compound	case	method	remark	result
α-OSn	sodium–vacancy defect pair (NaSn–VO), charge +1, atom: Sn with 3 O at 2.13 to 2.14 Å, 2.4 Å from the defect	r2SCAN ΔSCF	such values missed their lab check, which had only other elements	core-level Sn 3d binding-energy shift (relative to the perfect crystal) 0.16 eV; initial-state part of the Sn 3d shift (relative to the perfect crystal) 0.27 eV; final-state (screening) part of the Sn 3d shift (relative to the perfect crystal) -0.11 eV
m-HfO2	tin–lithium defect pair (Sn_Hf–Li_i), charge -1, atom: Sn with 7 O at 2.07 to 2.66 Å and 1 Li at 2.65 Å, part of the defect	HSE06 ΔSCF on r2SCAN geometries	such values missed their lab check, which had only other elements	core-level Sn 3d binding-energy shift (relative to Sn on Hf's site at charge 0) -2.23 eV